Computed values

compound & space group & theory & refractive index for 589 nm light polarised parallel to the a-axis & refractive index for 589 nm light polarised parallel to the b-axis & refractive index nc at 589 nm \\
\hline
SrBe₂Si₂O₇ & Pmn2₁, no. 31 & r2SCAN shifted to the HSE06 gap & 1.66 & 1.67 & 1.66 \\